Compound; Case; Theory; Remark; Log10 of the equilibrium fractional coverage by the intact molecule, ignoring reactions (250 °C)
amorphous Si3N4 with 4.3 NH2 and 4.3 NH per 100 Å² of surface; SiH3Cl adsorbed, 1.16 nm² cell, gas at 10 Pa; transition-state theory on HSE06-D3(BJ)//r²SCAN+rVV10; "not checked against measurements; one patch of a glass that a learned potential made; the slab has a lower form"; -3.9